DFT results

ThOS [P4/nmm]
functional: DFT-r2SCAN
ε(0): 25

BaMnAsF [P4/nmm]
functional: PBEsol+U
ε(0): 14

LaAg(CO3)2 [C2/c]
functional: DFT-r2SCAN
ε(0): 9

RuSbS [P21/c]
functional: DFT-r2SCAN
ε(0): 27

La(CN2)F [P21/m]
functional: DFT-r2SCAN
ε(0): 13

ScAlV2O6 [P1]
functional: r2SCAN+U and HSE06
ε(0): 15

NdP5 [P21/m]
functional: DFT-r2SCAN
ε(0): 14

MgSb4Se7 [P-3m1]
functional: r2SCAN and r2SCAN+rVV10
ε(0): 87